According to r2SCAN+rVV10, C10H24Ga2I6P2 (space group P-1) has a ⟨V_Bader⟩(Ga) of 14.8 Å3, a ⟨V_Bader⟩(C) of 10.6 Å3, a ⟨V_Bader⟩(P) of 11.3 Å3, a ⟨V_Bader⟩(H) of 6.8 Å3 and a ⟨V_Bader⟩(I) of 51.2 Å3.
According to r2SCAN meta-GGA, Sn3AlHf2 (space group Amm2) has a ⟨V_Bader⟩(Hf) of 16.7 Å3, a ⟨V_Bader⟩(Al) of 16.1 Å3 and a ⟨V_Bader⟩(Sn) of 26.2 Å3.
At the r2SCAN meta-GGA level, TaLaB4 (space group P6/mmm) shows a ⟨V_Bader⟩(La) of 18.6 Å3, a ⟨V_Bader⟩(Ta) of 11.5 Å3 and a ⟨V_Bader⟩(B) of 9.2 Å3.
According to r2SCAN+rVV10, C9H10ClCuNO3P (space group P-1) has a ⟨V_Bader⟩(Cl) of 27.9 Å3.
At the r2SCAN meta-GGA level, silver(III) fluoride (space group Pnma) shows a ⟨V_Bader⟩(Ag) of 12.2 Å3 and a ⟨V_Bader⟩(F) of 15.4 Å3.
At the r2SCAN+rVV10 level, UBi3K3Te8 (space group R-3m) shows a ⟨V_Bader⟩(K) of 23.1 Å3, a ⟨V_Bader⟩(Bi) of 26.4 Å3, a ⟨V_Bader⟩(U) of 23.1 Å3 and a ⟨V_Bader⟩(Te) of 49.2 Å3.
According to r2SCAN meta-GGA, NbRhO4 (space group I41md) has a ⟨V_Bader⟩(Rh) of 11.6 Å3, a ⟨V_Bader⟩(Nb) of 9.0 Å3 and a ⟨V_Bader⟩(O) of 11.7 Å3.
According to r2SCAN+U, RbUF5 (space group P21/c) has a ⟨V_Bader⟩(Rb) of 26.0 Å3, a ⟨V_Bader⟩(U) of 15.4 Å3 and a ⟨V_Bader⟩(F) of 14.6 Å3.
At the r2SCAN meta-GGA level, Ga4Pd3Sr2Si (space group P-4m2) shows a ⟨V_Bader⟩(Sr) of 18.3 Å3, a ⟨V_Bader⟩(Pd) of 23.4 Å3, a ⟨V_Bader⟩(Ga) of 17.5 Å3 and a ⟨V_Bader⟩(Si) of 21.3 Å3.
At the r2SCAN meta-GGA level, AuCu2Mg (space group Pmmn) shows a ⟨V_Bader⟩(Mg) of 5.3 Å3, a ⟨V_Bader⟩(Cu) of 14.5 Å3 and a ⟨V_Bader⟩(Au) of 23.2 Å3.
According to r2SCAN+rVV10, MoRb2O2S2 (space group C2/c) has a ⟨V_Bader⟩(Rb) of 26.8 Å3, a ⟨V_Bader⟩(Mo) of 12.6 Å3, a ⟨V_Bader⟩(O) of 17.8 Å3 and a ⟨V_Bader⟩(S) of 35.0 Å3.
At the r2SCAN meta-GGA level, Ca2Mg2As2O (space group I4/mmm) shows a ⟨V_Bader⟩(Ca) of 13.8 Å3, a ⟨V_Bader⟩(Mg) of 5.5 Å3, a ⟨V_Bader⟩(As) of 39.3 Å3 and a ⟨V_Bader⟩(O) of 15.4 Å3.
At the r2SCAN+rVV10 level, PaLiRbTe4 (space group P21/m) shows a ⟨V_Bader⟩(Rb) of 29.3 Å3, a ⟨V_Bader⟩(Li) of 3.6 Å3, a ⟨V_Bader⟩(Pa) of 22.2 Å3 and a ⟨V_Bader⟩(Te) of 43.0 Å3.
At the r2SCAN+U level, Sr5Ca3MnFe7O24 (space group Cm) shows a ⟨V_Bader⟩(Sr) of 14.8 Å3, a ⟨V_Bader⟩(Ca) of 11.6 Å3, a ⟨V_Bader⟩(Mn) of 6.7 Å3, a ⟨V_Bader⟩(Fe) of 6.6 Å3 and a ⟨V_Bader⟩(O) of 11.8 Å3.
According to r2SCAN meta-GGA, Sr2Mg3Rh2 (space group C2/m) has a ⟨V_Bader⟩(Sr) of 21.7 Å3, a ⟨V_Bader⟩(Mg) of 12.0 Å3 and a ⟨V_Bader⟩(Rh) of 44.5 Å3.
According to r2SCAN meta-GGA, Al4RuY2Ge2 (space group I4/mmm) has a ⟨V_Bader⟩(Y) of 16.5 Å3, a ⟨V_Bader⟩(Ru) of 38.4 Å3, a ⟨V_Bader⟩(Al) of 9.3 Å3 and a ⟨V_Bader⟩(Ge) of 32.1 Å3.
At the r2SCAN meta-GGA level, Ti6NbRu5 (space group Immm) shows a ⟨V_Bader⟩(Ti) of 9.6 Å3, a ⟨V_Bader⟩(Nb) of 17.7 Å3 and a ⟨V_Bader⟩(Ru) of 20.5 Å3.
At the r2SCAN meta-GGA level, tetrapotassium divanadate (space group C2/m) shows a ⟨V_Bader⟩(K) of 19.9 Å3, a ⟨V_Bader⟩(V) of 7.7 Å3 and a ⟨V_Bader⟩(O) of 18.7 Å3.
According to r2SCAN meta-GGA, GaIn3Ba (space group Cmcm) has a ⟨V_Bader⟩(Ba) of 29.2 Å3, a ⟨V_Bader⟩(In) of 28.8 Å3 and a ⟨V_Bader⟩(Ga) of 25.0 Å3.
According to r2SCAN meta-GGA, Pt3Pd2Ni3 (space group C2/m) has a ⟨V_Bader⟩(Ni) of 10.7 Å3, a ⟨V_Bader⟩(Pd) of 14.3 Å3 and a ⟨V_Bader⟩(Pt) of 16.5 Å3.
At the r2SCAN+rVV10 level, CaTl2NaBr5 (space group Cmc21) shows a ⟨V_Bader⟩(Na) of 9.8 Å3, a ⟨V_Bader⟩(Tl) of 32.1 Å3, a ⟨V_Bader⟩(Ca) of 13.9 Å3 and a ⟨V_Bader⟩(Br) of 39.8 Å3.
According to r2SCAN meta-GGA, Sn2Rh2Ba (space group P4/nmm) has a ⟨V_Bader⟩(Ba) of 25.1 Å3, a ⟨V_Bader⟩(Rh) of 23.4 Å3 and a ⟨V_Bader⟩(Sn) of 22.4 Å3.
At the r2SCAN meta-GGA level, CrSi2-type niobium digermanide shows a ⟨V_Bader⟩(Nb) of 14.6 Å3 and a ⟨V_Bader⟩(Ge) of 16.9 Å3.
According to r2SCAN meta-GGA, Cu4La3Ca (space group P4/mmm) has a ⟨V_Bader⟩(Ca) of 14.9 Å3, a ⟨V_Bader⟩(La) of 24.2 Å3 and a ⟨V_Bader⟩(Cu) of 25.6 Å3.